Calculated properties

Task: estimate the PBEsol on HSE06 geometries result for Ga at a substitutional site neighboring a Ge vacancy in alpha-Ge (at the measured lattice, charge 0, spin 1/2, about Cs symmetry, nucleus: Ge with 4 Ge at 2.45 to 2.46 Å, 4.15 Å from the atom with the most spin, mean of 2 alike) (remark: sensitive to the k-mesh; rough, as it's sensitive to the k-mesh; the isotropic part lacks core polarization).
Answer: ⁷³Ge Fermi contact hyperfine interaction -9.70 MHz and anisotropic ⁷³Ge hyperfine coupling constant b (A∥ = a + 2b) -1.03 MHz